First-principles data

* interstitial H at the Ag(110)/GaAs(110) interface, sheet concentration of 2.2×10¹⁴ atoms/cm²: r2SCAN (remark: another sort of site lies lower; an idealized interface; this method failed its lab check on Si and Ge) E_seg (relative to bulk GaAs) -1.59 eV, segregation energy relative to bulk silver -0.50 eV, dopant energy in bulk Ag relative to bulk GaAs -1.09 eV, electron Schottky barrier height shift, doped minus undoped 0.10 eV
* film of orthorhombic SrSn(010) on rhombohedral Ba3As2O8(0001): r2SCAN+rVV10 shortest film–substrate distance 2.63 angstrom, interfacial dipole energy 1.96 eV
* N on the shared Ge/Si sublattice at the interface of NiSi0.5Ge0.5(10-1) with Si0.5Ge0.5(111), sheet concentration of 1.88×10¹⁴ atoms/cm²: HSE06 (remark: another sort of site lies lower; a nearly equal site gives another shift; an idealized interface; the same calculation in r2SCAN failed its lab check) E_seg (relative to bulk Si0.5Ge0.5) -1.79 eV, E_seg (relative to bulk NiSi0.5Ge0.5) -3.31 eV, partitioning energy (bulk NiSi0.5Ge0.5 minus bulk Si0.5Ge0.5) 1.51 eV
* film of pyrite-type PdAs2(111) on cubic Li2Se(111): r2SCAN+rVV10 (remark: this method failed a lab check: work of separation) work of separation W_sep 0.90 J/m2
* junction between GaP0.0625As0.9375 and GaP0.375As0.625 grown on GaAs(110): HSE06 with spin–orbit coupling band offset CBM(second layer) − CBM(first layer) 0.101 eV, band offset VBM(first layer) − VBM(second layer) 0.099 eV, calculated band gap of the first layer 1.349 eV, calculated band gap of the second layer 1.548 eV
* Pm-3m ZrIr3(100) on P42/mnm MgF2(110): r2SCAN+rVV10 (remark: this method failed a lab check: work of separation) work of separation W_sep 0.91 J/m2
* Fm-3m Ir(100) on P4/nmm SnO(001): r2SCAN+rVV10 with HSE06 band edges (remark: this method failed a lab check: a barrier's change between two metals on one substrate) barrier height ΦBn 0.23 eV, barrier height ΦBp 0.01 eV
* TiSi2(010) (C49 structure) covered by CoAl(110): r2SCAN+rVV10 work of separation W_sep 3.18 J/m2, min(W_sep, 2γ_metal) 3.18 J/m2, equilibrium contact angle 79 deg, interfacial separation 1.89 angstrom